| Compound | Symmetry | Case | Theory | Remark | top zone-centre optical mode [cm⁻¹] |
|---|---|---|---|---|---|
| Zn2SnCdTe4 | C2/m | (010) in-plane biaxial strain of +2% | DFT-PBEsol | without LO-TO splitting | 141 |